Simulation summary

* YAlTaNbO8 in P2, +2% uniaxial strain along [010], other dimensions held: DFT (PBE) m_e* 2.89 m_0